{"formula": "tetragonal Sn(101)/hexagonal Zn(0001) junction", "xc": "r2SCAN+rVV10", "work of separation [J m-2]": 0.898, "minimum interfacial distance [Å]": 2.83, "ΔΦ (film relative to the substrate) [eV]": -0.108}
{"formula": "I-42d CuGaS2(110) on F-43m ZnS(110)", "xc": "r2SCAN+rVV10 with HSE06 band edges", "valence-band edge of the film above that of the substrate [eV]": 0.921, "conduction-band edge of the film above that of the substrate [eV]": -0.300}
{"formula": "cubic ZnAl2S4(110)/cubic InP(110) junction", "xc": "r2SCAN+rVV10", "work of separation [J m-2]": 0.629, "minimum interfacial distance [Å]": 2.33, "interface dipole barrier [eV]": 0.322}
{"formula": "orthorhombic BiNbO4(010)/orthorhombic MgNb2O6(100) junction", "xc": "r2SCAN+rVV10", "work of separation [J m-2]": 2.08, "minimum interfacial distance [Å]": 2.03, "interface dipole barrier [eV]": 0.147}
{"formula": "film of cubic GaN(110) on cubic AlP(110)", "xc": "r2SCAN+rVV10 with HSE06 band edges", "valence-band edge of the film above that of the substrate [eV]": -0.693, "conduction-band edge of the film above that of the substrate [eV]": 0.0456}
{"formula": "cubic PdAs2(100)/cubic AlP(100) junction", "xc": "r2SCAN+rVV10", "remark": "this method failed a lab check: work of separation", "work of separation [J m-2]": 1.23}
{"formula": "I4/mcm KN3(101) on P42/mnm TiO2(100)", "xc": "r2SCAN+rVV10", "work of separation [J m-2]": 0.614, "minimum interfacial distance [Å]": 2.10, "interface dipole barrier [eV]": -0.964}
{"formula": "GdSi on Ga2AsSb(110)", "xc": "DFT (r2SCAN)", "interfacial energy γ [J m-2]": -0.0135}